Computed values

With GGA-PBE, we obtain for Na2V3Cl8 in R-3m (remark: not the ground state) a highest spin magnetic moment among all atomic sites of 2.458 Bohr magnetons.